Relaxed structures from a DFT study of the Al vacancy at the As core of the 30° Shockley partial in AlAs (F-43m)

They can include metastable forms and reference structures, such as a clean host or a free molecule. Learned potentials proposed many of the starting structures, and made any amorphous part.

The defect in the dipole's cell (Al287As288, net moment 1 μB), relaxed in r2SCAN:
575
Lattice="21.4726 -19.6914 0.9582 20.3661 19.6914 -0.876 0 0 16.0645" pbc="T T T"
As 12.512 9.4 -0.393
Al 14.846 10.22 -0.269
Al 28.762 10.232 -0.3
As 17.202 6.123 -0.224
As 24.179 6.128 -0.175
Al 19.526 6.939 -0.182
Al 26.487 6.948 -0.222
As 19.51 9.401 -0.193
As 26.459 9.399 -0.226
Al 21.83 10.219 -0.181
As 14.875 12.691 -0.241
Al 17.21 13.507 -0.161
Al 24.153 13.501 -0.166
Al 24.241 3.673 -0.117
As 21.837 12.679 -0.143
As 17.276 15.97 -0.072
As 24.181 15.958 -0.085
Al 19.613 16.805 -0.043
Al 26.899 -2.87 0.226
As 12.834 -0.554 0.154
Al 12.997 -2.967 0.345
As 31.692 -3.607 0.375
Al 10.734 -6.321 0.495
Al 31.669 -6.098 0.469
As 10.76 -3.927 0.528
As 8.392 -7.026 0.615
Al 6.119 -2.895 0.738
Al 34.047 -2.824 0.818
As 6.178 -0.427 0.867
Al 3.937 0.44 0.957
As 41.269 -0.42 1.056
Al 38.968 0.414 1.115
As 34.202 -0.375 1.204
As 4.247 2.884 1.2
Al 6.617 3.67 1.257
As 6.662 6.135 1.357
Al 34.543 3.759 1.477
As 34.585 6.204 1.516
Al 9.021 6.891 1.506
As 11.425 2.767 1.629
As 32.237 3.02 1.639
Al 11.347 10.249 1.59
Al 13.737 3.648 1.745
As 13.697 6.116 1.682
Al 29.95 7.005 1.668
As 29.936 9.446 1.688
Al 27.712 3.684 1.84
As 20.696 6.123 1.834
As 27.658 6.141 1.777
Al 16.025 6.939 1.77
Al 23.013 6.94 1.833
As 16.017 9.405 1.751
As 22.986 9.397 1.824
Al 18.345 10.222 1.811
Al 25.3 10.212 1.792
As 18.364 12.686 1.849
As 25.292 12.664 1.828
As 9.555 -0.665 1.921
As 30.081 -0.433 1.936
As 18.433 2.851 1.867
As 25.413 2.854 1.894
Al 20.753 3.665 1.892
Al 20.689 13.507 1.873
Al 23.065 16.804 1.944
As 16.224 -0.422 2.035
As 23.244 -0.426 2.031
Al 18.549 0.396 2.019
Al 25.547 0.399 2.01
As 20.742 15.969 1.96
Al 11.747 0.353 2.111
As 18.758 -16.815 2.203
Al 21.079 -15.986 2.164
As 21.144 -13.526 2.245
Al 23.471 -12.71 2.248
Al 21.134 -6.148 2.248
As 21.072 -3.692 2.175
Al 16.418 -2.873 2.208
Al 23.387 -2.88 2.178
Al 16.529 -12.682 2.31
As 16.528 -10.229 2.339
As 23.491 -10.249 2.278
Al 18.843 -9.417 2.288
Al 25.82 -9.438 2.316
As 18.818 -6.962 2.27
As 25.81 -6.975 2.29
As 28.095 -3.696 2.269
Al 30.415 -2.841 2.309
Al 32.213 0.668 2.299
As 30.503 -10.307 2.443
Al 14.18 -6.186 2.378
Al 28.138 -6.158 2.358
As 14.141 -3.741 2.36
Al 11.893 -9.458 2.481
As 11.878 -7.019 2.523
As 32.84 -6.956 2.505
Al 9.563 -3.057 2.469
Al 7.234 -6.219 2.636
Al 35.183 -6.167 2.716
As 7.244 -3.777 2.703
As 35.242 -3.701 2.804
Al 7.479 0.396 2.796
Al 37.597 -2.887 2.902
As 2.847 -0.422 2.974
Al 0.555 0.419 3.025
As 37.816 -0.43 3.105
Al 35.52 0.38 3.195
As 7.81 2.817 3.265
As 35.665 2.86 3.439
Al 33.432 7 3.548
Al 10.188 3.573 3.564
As 10.181 6.061 3.562
As 12.512 9.408 3.624
Al 31.14 3.824 3.683
As 31.104 6.254 3.671
Al 12.509 6.926 3.667
Al 14.846 10.225 3.748
Al 28.778 10.238 3.714
As 14.932 2.847 3.799
As 28.888 2.857 3.832
As 17.204 6.127 3.795
As 24.187 6.13 3.838
Al 19.529 6.943 3.835
Al 26.496 6.955 3.789
As 19.511 9.404 3.822
As 26.469 9.409 3.789
Al 21.832 10.223 3.835
As 14.87 12.695 3.777
Al 24.161 13.507 3.85
As 21.939 2.853 3.909
Al 17.26 3.666 3.861
Al 24.246 3.673 3.894
As 21.843 12.685 3.872
Al 17.204 13.506 3.859
As 24.213 15.971 3.928
As 19.769 -0.42 4.025
As 26.688 -0.426 4.048
Al 22.074 0.398 4.024
Al 28.987 0.382 3.981
As 17.261 15.969 3.953
Al 19.595 16.803 3.979
Al 15.073 0.397 4.057
As 22.225 -16.811 4.165
Al 17.603 -15.986 4.226
Al 24.56 -15.986 4.171
As 17.601 -3.694 4.213
As 24.57 -3.7 4.208
Al 19.904 -2.873 4.175
Al 26.89 -2.875 4.243
As 12.757 -0.442 4.231
As 17.668 -13.523 4.303
As 24.631 -13.525 4.257
Al 19.986 -12.702 4.261
Al 26.97 -12.716 4.313
As 19.999 -10.242 4.293
As 26.998 -10.248 4.334
Al 22.322 -9.427 4.283
As 22.303 -6.968 4.264
Al 24.627 -6.158 4.284
Al 17.659 -6.149 4.283
Al 12.958 -2.892 4.342
Al 15.378 -9.43 4.368
Al 29.337 -9.443 4.427
As 15.356 -6.984 4.369
As 29.347 -6.959 4.385
As 31.706 -3.593 4.379
As 13.07 -10.255 4.458
Al 10.695 -6.165 4.522
Al 31.674 -6.088 4.477
As 8.395 -7.005 4.63
As 10.654 -3.689 4.56
Al 6.172 -2.907 4.749
Al 34.085 -2.857 4.816
As 6.408 -0.44 4.862
Al 32.282 0.667 4.899
Al 4.083 0.412 4.959
As 41.22 -0.423 5.092
As 34.423 -0.444 5.239
Al 38.929 0.416 5.153
As 4.263 2.871 5.21
Al 6.615 3.674 5.264
As 6.662 6.14 5.365
Al 34.572 3.766 5.472
As 34.596 6.209 5.537
Al 9.007 6.93 5.533
Al 11.347 10.261 5.606
As 11.39 2.784 5.67
As 32.286 2.997 5.662
As 13.692 6.116 5.705
Al 29.95 7.014 5.697
As 29.939 9.454 5.712
Al 13.734 3.646 5.779
Al 27.711 3.687 5.822
As 20.706 6.132 5.849
As 27.659 6.145 5.791
Al 16.026 6.939 5.788
Al 23.021 6.946 5.845
As 16.018 9.405 5.766
As 22.991 9.403 5.839
Al 18.347 10.221 5.827
Al 25.305 10.216 5.806
As 25.296 12.669 5.846
As 18.46 2.86 5.884
As 25.414 2.856 5.907
Al 20.773 3.675 5.907
As 18.368 12.684 5.863
Al 20.692 13.507 5.887
As 16.33 -0.423 6.032
As 30.282 -0.364 5.981
Al 18.62 0.407 6.023
Al 25.535 0.4 6.04
As 20.747 15.969 5.968
Al 23.068 16.808 5.951
As 23.235 -0.424 6.058
As 18.748 -16.813 6.218
Al 21.07 -15.983 6.181
As 21.072 -3.69 6.2
Al 16.437 -2.875 6.214
Al 23.387 -2.878 6.198
As 21.142 -13.522 6.26
Al 16.537 -12.677 6.331
Al 23.467 -12.7 6.264
As 23.493 -10.239 6.293
Al 18.847 -9.414 6.309
Al 25.824 -9.427 6.332
As 18.819 -6.958 6.297
As 25.819 -6.963 6.305
Al 21.135 -6.147 6.269
As 14.144 -3.715 6.325
As 28.122 -3.673 6.277
Al 30.447 -2.801 6.313
Al 11.658 0.393 6.288
As 16.532 -10.224 6.373
Al 14.187 -6.167 6.377
Al 28.15 -6.141 6.368
As 30.498 -10.28 6.462
Al 11.896 -9.454 6.467
As 11.887 -7.014 6.477
As 32.838 -6.946 6.519
Al 7.239 -6.217 6.66
Al 35.183 -6.166 6.741
As 7.236 -3.772 6.749
Al 9.544 -3.012 6.676
As 35.234 -3.7 6.841
Al 37.589 -2.882 6.931
As 2.868 -0.416 6.938
Al 0.575 0.421 7.006
Al 7.372 0.437 6.986
As 37.784 -0.421 7.167
As 9.547 -0.602 7.278
Al 35.496 0.448 7.259
As 7.78 2.862 7.293
As 35.674 2.9 7.464
Al 10.172 3.612 7.602
As 10.172 6.094 7.577
Al 33.431 7.019 7.561
As 12.514 9.421 7.637
Al 31.122 3.764 7.668
As 31.119 6.212 7.684
Al 12.506 6.943 7.685
Al 28.771 10.243 7.731
As 14.968 2.863 7.811
As 28.858 2.889 7.845
As 17.218 6.144 7.81
Al 26.494 6.954 7.804
As 19.516 9.412 7.839
As 26.467 9.407 7.805
Al 14.851 10.227 7.765
As 14.88 12.693 7.792
Al 29.047 0.445 7.939
As 21.946 2.857 7.927
Al 17.283 3.687 7.872
Al 24.251 3.678 7.908
As 24.186 6.134 7.855
Al 19.54 6.953 7.85
Al 21.836 10.226 7.851
As 21.84 12.685 7.889
Al 17.215 13.507 7.874
Al 24.155 13.503 7.866
As 24.179 15.961 7.945
As 26.748 -0.414 8.049
Al 15.24 0.418 8.047
As 17.282 15.97 7.964
Al 19.619 16.806 7.996
As 19.765 -0.414 8.064
Al 22.068 0.401 8.051
As 22.229 -16.81 8.173
Al 17.622 -15.979 8.25
Al 24.563 -15.984 8.179
As 17.587 -3.684 8.241
As 24.584 -3.69 8.223
Al 19.896 -2.868 8.196
As 12.996 -0.446 8.166
As 17.677 -13.519 8.322
As 24.63 -13.523 8.266
Al 19.994 -12.698 8.28
Al 26.968 -12.718 8.327
As 20.008 -10.239 8.31
As 26.997 -10.248 8.35
Al 22.329 -9.423 8.302
As 22.313 -6.963 8.281
Al 24.637 -6.15 8.3
Al 17.648 -6.139 8.305
Al 26.908 -2.869 8.251
Al 15.363 -9.402 8.389
Al 29.33 -9.429 8.446
As 15.331 -6.943 8.399
As 29.341 -6.95 8.403
As 31.689 -3.599 8.4
Al 13.021 -2.903 8.351
As 13.05 -10.221 8.48
Al 10.749 -6.292 8.527
Al 31.671 -6.092 8.496
As 10.784 -3.884 8.55
As 8.407 -7.01 8.645
Al 6.114 -2.895 8.769
Al 34.049 -2.854 8.841
As 6.165 -0.425 8.917
Al 3.925 0.443 9.004
As 41.288 -0.422 9.107
As 34.26 -0.395 9.228
Al 38.993 0.415 9.158
As 4.238 2.89 9.232
Al 6.603 3.686 9.298
As 6.654 6.15 9.39
Al 34.579 3.771 9.502
As 34.592 6.212 9.549
As 11.44 2.833 9.639
Al 8.998 6.947 9.551
Al 11.348 10.262 9.624
As 32.259 3.045 9.697
As 13.709 6.149 9.712
Al 29.951 7.023 9.696
As 29.942 9.466 9.723
As 9.633 -0.59 9.809
Al 13.761 3.687 9.78
As 27.661 6.155 9.809
Al 16.04 6.957 9.804
As 16.026 9.42 9.785
Al 18.354 10.231 9.845
Al 25.311 10.228 9.822
As 18.466 2.869 9.901
As 25.413 2.861 9.925
Al 20.777 3.682 9.922
Al 27.706 3.698 9.86
As 20.711 6.139 9.866
Al 23.024 6.954 9.862
As 22.997 9.411 9.855
As 18.372 12.693 9.884
As 25.308 12.682 9.858
Al 20.697 13.512 9.908
As 30.118 -0.422 10.027
Al 25.553 0.405 10.037
As 20.754 15.973 9.996
Al 23.079 16.808 9.984
As 16.319 -0.401 10.105
As 23.252 -0.421 10.067
Al 11.838 0.431 10.127
Al 18.611 0.416 10.069
Al 32.263 0.674 10.14
As 18.768 -16.814 10.236
Al 21.086 -15.984 10.2
As 21.078 -3.688 10.212
Al 16.425 -2.852 10.248
Al 23.393 -2.875 10.212
As 21.149 -13.523 10.279
Al 16.538 -12.676 10.342
Al 23.475 -12.706 10.284
As 23.495 -10.244 10.312
Al 18.849 -9.413 10.321
As 18.823 -6.958 10.307
As 25.815 -6.968 10.324
Al 21.139 -6.145 10.282
As 28.103 -3.686 10.302
As 16.534 -10.224 10.376
Al 25.824 -9.432 10.351
Al 28.144 -6.152 10.391
Al 14.169 -6.108 10.42
As 14.114 -3.638 10.413
Al 30.433 -2.857 10.353
As 30.494 -10.266 10.478
Al 11.895 -9.423 10.517
As 32.841 -6.947 10.535
Al 9.581 -2.981 10.479
As 11.878 -6.975 10.566
Al 7.251 -6.192 10.665
Al 35.187 -6.17 10.749
As 7.27 -3.745 10.725
As 35.245 -3.703 10.836
Al 7.535 0.419 10.796
Al 37.602 -2.894 10.936
As 2.869 -0.42 11.031
As 37.825 -0.435 11.142
Al 0.574 0.419 11.074
Al 35.548 0.405 11.216
As 7.832 2.84 11.278
As 35.684 2.872 11.471
Al 10.213 3.622 11.591
As 10.18 6.107 11.576
Al 33.436 7.011 11.577
Al 31.106 3.846 11.713
As 31.103 6.269 11.701
Al 12.512 6.943 11.7
As 12.516 9.422 11.655
Al 28.784 10.27 11.746
As 14.969 2.879 11.811
As 17.22 6.145 11.826
Al 26.497 6.972 11.82
As 26.477 9.428 11.821
Al 14.85 10.232 11.783
As 14.873 12.701 11.813
As 21.942 2.86 11.944
As 28.864 2.878 11.866
Al 17.282 3.687 11.886
Al 24.245 3.683 11.925
As 24.191 6.141 11.871
Al 19.54 6.956 11.867
As 19.521 9.415 11.856
Al 21.842 10.233 11.868
As 21.857 12.694 11.905
Al 17.209 13.508 11.894
Al 24.177 13.519 11.883
Al 28.957 0.413 12.027
As 17.266 15.971 11.989
As 24.242 15.982 11.962
Al 19.602 16.803 12.014
As 19.783 -0.416 12.08
As 26.678 -0.426 12.082
Al 15.041 0.423 12.051
Al 22.08 0.404 12.063
As 22.23 -16.81 12.202
Al 24.564 -15.986 12.211
As 24.574 -3.697 12.243
Al 19.903 -2.87 12.21
Al 17.626 -15.981 12.26
As 17.674 -13.52 12.335
As 24.633 -13.525 12.294
Al 19.993 -12.7 12.295
As 20.004 -10.24 12.326
Al 22.326 -9.425 12.317
As 22.307 -6.966 12.298
Al 24.631 -6.156 12.319
Al 17.658 -6.14 12.316
As 17.598 -3.688 12.251
Al 26.895 -2.877 12.279
As 12.705 -0.215 12.324
Al 26.97 -12.715 12.355
As 26.997 -10.247 12.371
Al 15.375 -9.411 12.394
As 15.35 -6.959 12.392
As 29.343 -6.955 12.425
As 31.702 -3.61 12.422
Al 12.924 -2.697 12.405
As 13.07 -10.243 12.486
Al 29.334 -9.437 12.473
Al 31.674 -6.105 12.517
Al 10.696 -6.082 12.558
As 10.646 -3.586 12.603
As 8.408 -6.969 12.663
Al 6.208 -2.885 12.786
Al 34.073 -2.878 12.842
As 6.504 -0.427 12.899
Al 4.149 0.408 13.001
As 41.219 -0.424 13.128
Al 32.233 0.675 13.113
As 34.376 -0.436 13.216
Al 38.928 0.418 13.193
As 4.28 2.869 13.241
Al 6.635 3.661 13.294
As 6.673 6.131 13.398
Al 34.585 3.767 13.502
As 11.409 2.711 13.572
As 34.592 6.209 13.565
Al 9.02 6.913 13.576
Al 11.348 10.254 13.644
As 32.274 3.024 13.678
As 13.69 6.106 13.726
Al 29.942 7.027 13.729
As 29.936 9.466 13.74
Al 13.7 3.621 13.765
As 27.653 6.156 13.823
Al 16.021 6.934 13.817
As 16.018 9.402 13.799
Al 25.31 10.227 13.84
As 18.452 2.86 13.918
As 25.4 2.859 13.94
Al 20.766 3.674 13.942
Al 27.691 3.702 13.865
As 20.706 6.132 13.882
Al 23.021 6.949 13.879
As 22.996 9.407 13.872
Al 18.347 10.22 13.86
As 18.37 12.684 13.896
As 25.309 12.683 13.88
Al 20.695 13.508 13.919
As 16.285 -0.416 14.048
As 30.229 -0.387 14.015
As 20.756 15.97 14
Al 23.081 16.808 13.981
As 23.222 -0.426 14.095
Al 18.583 0.405 14.059
Al 25.514 0.404 14.073
Al 21.076 -15.983 14.219
As 21.071 -3.693 14.232
Al 16.411 -2.865 14.243
Al 23.384 -2.88 14.232
As 18.753 -16.813 14.257
As 21.143 -13.523 14.295
Al 23.469 -12.702 14.3
As 23.494 -10.24 14.328
Al 18.846 -9.415 14.339
As 18.818 -6.96 14.326
As 25.819 -6.965 14.34
Al 21.134 -6.149 14.301
As 14.112 -3.686 14.34
As 28.117 -3.676 14.318
Al 16.537 -12.678 14.358
As 16.531 -10.226 14.393
Al 25.824 -9.43 14.37
Al 14.175 -6.139 14.394
Al 28.149 -6.146 14.41
Al 30.448 -2.833 14.364
As 30.501 -10.291 14.501
Al 11.892 -9.439 14.492
As 11.879 -6.997 14.497
As 32.839 -6.953 14.558
Al 7.253 -6.186 14.696
Al 35.18 -6.16 14.773
As 7.272 -3.738 14.791
Al 9.572 -2.889 14.761
As 35.225 -3.689 14.875
Al 37.582 -2.881 14.96
As 2.883 -0.416 14.957
Al 0.585 0.42 15.034
Al 7.52 0.394 15.052
As 37.741 -0.416 15.183
Al 35.443 0.449 15.31
As 7.792 2.839 15.32
As 9.771 -0.518 15.501
As 35.66 2.9 15.501
Al 10.209 3.472 15.567
As 10.193 6.005 15.593
Al 33.426 7.013 15.594
Al 31.102 3.768 15.718
As 31.111 6.213 15.705
Al 12.502 6.914 15.71
As 14.918 2.839 15.821
As 28.842 2.887 15.87
Al 17.243 3.66 15.899
Al 15.077 0.385 16.014
Al 29.001 0.443 15.987
As 21.934 2.851 15.963
As 19.738 -0.419 16.095
As 26.714 -0.418 16.07
Al 22.047 0.396 16.087
As 22.237 -16.812 16.208
Al 24.574 -15.99 16.211
Al 19.886 -2.873 16.224
Al 17.612 -15.981 16.282
As 24.635 -13.528 16.299
Al 19.989 -12.701 16.312
As 20.004 -10.242 16.341
Al 22.325 -9.426 16.334
As 22.309 -6.967 16.313
Al 24.632 -6.155 16.334
Al 17.643 -6.143 16.332
As 17.577 -3.687 16.262
As 24.578 -3.695 16.255
As 17.671 -13.521 16.353
Al 26.976 -12.729 16.359
As 26.999 -10.258 16.384
Al 15.361 -9.413 16.408
As 15.33 -6.958 16.403
As 29.341 -6.962 16.441
As 13.047 -10.228 16.499
Al 29.335 -9.444 16.485
